DFT (PBEsol) predicts that a (11-20) thin film of C1 Mg2 O1 Sr1 (about 8 Å thick (on the ordered crystal's own axes)) has an a of 6.405 Å, a lattice constant b of 6.470 Å, a mean nearest-neighbour distance of 2.148 Å and a thickness between the outermost atoms of 6.304 Å.
DFT (PBEsol) gives Fe2Co3Pt3 [P-4m2] an a of 3.690 Å and a lattice constant c of 7.384 Å.
DFT (PBE) gives a (010) film of TiPtSi2 (about 9 Å thick (on the ordered crystal's own axes)) an a of 3.842 Å, a lattice constant b of 6.655 Å, a mean nearest-neighbour distance of 2.427 Å and a thickness between the outermost atoms of 8.855 Å.
r2SCAN+rVV10 predicts that Mo3 S3 Te5 W1 [Cm] has an a of 27.91 Å, a lattice constant b of 3.402 Å and a lattice constant c of 5.863 Å.
DFT (r2SCAN) predicts that the In_{Pb} defect (5-fold site) in lanarkite (Pb₂SO₅) (12.5% In) has an a of 13.73 Å, a lattice constant b of 5.692 Å, a lattice constant c of 7.036 Å, a mean dopant-site bond length (CN = 5) of 2.435 Å and a ΔV/V (per-atom volumes) of -0.863 %.
DFT (PBE) gives V substituting for Si (3-fold site) in Si2CGe [R3m] (1 in 14) an a of 3.422 Å, a lattice constant c of 18.18 Å, a mean dopant-site bond length (CN = 3) of 2.204 Å and a ΔV/V (per-atom volumes) of 0.588 %.
DFT (PBEsol) gives the Fe_{Co} defect in costibite cobalt antimony sulfide [Pmn2₁] (1 in 8) (remark: doubtful) an a of 3.543 Å, a lattice constant b of 4.823 Å, a lattice constant c of 5.758 Å, a mean dopant-site bond length (CN = 6) of 2.358 Å and a ΔV/V (per-atom volumes) of -0.334 %.
DFT (PBE) predicts that an isolated sheet of Sc2 Se1 Te2 has an a of 4.020 Å and a thickness between the outermost atoms of 6.685 Å.
DFT (PBE) gives the In_{Al} defect in MAX-phase Ti₂AlN (1 in 8) an a of 3.006 Å, a lattice constant c of 13.70 Å, a mean dopant-site bond length (CN = 12) of 2.947 Å and a ΔV/V (per-atom volumes) of 1.218 %.
DFT (PBEsol) gives the Al_{Ge} defect in germanium nitride [I-43d] (1 in 12) an a of 6.819 Å, a mean dopant-site bond length (CN = 4) of 1.865 Å and a ΔV/V (per-atom volumes) of 0.347 %.
DFT (PBE) predicts that the Pb_{Zr} defect (site 3 of 3) in N3 Ti1 Zr2 [P2/m] (1 in 8) has an a of 5.584 Å, a lattice constant b of 3.215 Å, a lattice constant c of 7.858 Å, a mean dopant-site bond length (CN = 6) of 2.500 Å and a ΔV/V (per-atom volumes) of 3.316 %.
DFT (PBEsol) gives ordered Ge₀.₂₅Si₀.₇₅ [R3m] an a of 3.880 Å, a lattice constant c of 19.00 Å, a volumetric mass density of 3.155 g/cc, a mean nearest-neighbour distance of 2.363 Å and a minimum pair distance r_min (H atoms omitted) of 2.350 Å.
DFT (PBEsol) gives Ag1 Al3 Cu2 [C2] an a of 4.747 Å, a lattice constant b of 8.007 Å, a lattice constant c of 4.674 Å, a volumetric mass density of 6.136 g/cc, a mean nearest-neighbour distance of 2.634 Å and a conventional unit cell angle β of 105.8 deg.
DFT (PBEsol) gives O2 Sc2 Se1 [I4/mmm] an a of 3.584 Å and a lattice constant c of 11.22 Å.
DFT (PBE) gives the La_{Y} defect in B4 Co4 Sc1 Y1 [P4/mmm] (1 in 4) an a of 3.522 Å, a lattice constant c of 9.064 Å, a mean dopant-site bond length (CN = 16) of 2.983 Å and a ΔV/V (per-atom volumes) of 1.724 %.
When NiBi (P63/mmc) is measured, a = 4.078, c = 5.371 Å (NiAs type). DFT (PBEsol) predicts that NiAs-type NiBi [P63/mmc] has an a of 4.105 Å, a lattice constant c of 5.169 Å, a volumetric mass density of 11.78 g/cc, a mean nearest-neighbour distance of 2.642 Å and a min. internuclear distance of 2.585 Å.
DFT (PBEsol) gives the Ag_{Sr} defect in rocksalt strontium oxide (6.25% Ag) an a of 5.107 Å, a mean dopant-site bond length (CN = 6) of 2.577 Å and a ΔV/V (per-atom volumes) of -1.558 %.
r2SCAN+rVV10 gives Sb substituting for Sc in ScGeBiTe4 [R3m] (1 in 4) an a of 4.261 Å, a lattice constant c of 41.73 Å, a mean dopant-site bond length (CN = 6) of 3.086 Å and a ΔV/V (per-atom volumes) of 1.876 %.
r2SCAN+rVV10 predicts that the Ga_{Ge} defect (next to 2 S and 1 Se) in Ge4 S2 Se1 Te1 [Pm] (6.25% Ga) has an a of 4.509 Å, a lattice constant b of 3.778 Å, a lattice constant c of 10.98 Å, a mean dopant-site bond length (CN = 3) of 2.687 Å and a ΔV/V (per-atom volumes) of -1.254 %.
DFT (PBE) gives the Li_{Au} defect (7-fold site) in Al2 Au2 Eu1 K1 [Cm] (25% Li) an a of 11.30 Å, a lattice constant b of 4.774 Å, a lattice constant c of 7.725 Å, a mean dopant-site bond length (CN = 2) of 2.740 Å and a ΔV/V (per-atom volumes) of 2.231 %.
DFT (PBEsol) gives ordered Hf₀.₅Zr₀.₅C [P4/mmm] an a of 3.281 Å, a lattice constant c of 4.639 Å, a volumetric mass density of 9.767 g/cc, a mean nearest-neighbour distance of 2.319 Å and a min. internuclear distance of 2.319 Å.
DFT (PBEsol) predicts that the O_{N} defect (site 3 of 3) in N5 Nb2 Ti3 [C2/m] (1 in 15) has an a of 10.10 Å, a lattice constant b of 3.022 Å, a lattice constant c of 7.395 Å, a mean dopant-site bond length (CN = 6) of 2.256 Å and a ΔV/V (per-atom volumes) of 0.394 %.
DFT (PBEsol) predicts that ordered Na₀.₅Li₀.₅Cl [R-3m] has an a of 3.758 Å, a lattice constant c of 18.66 Å, a volumetric mass density of 2.201 g/cc, a mean nearest-neighbour distance of 2.631 Å and a min. internuclear distance of 2.590 Å.
rev-vdW-DF2 predicts that GeBiSbSe4 [R3m] has an a of 4.066 Å and a lattice constant c of 38.98 Å.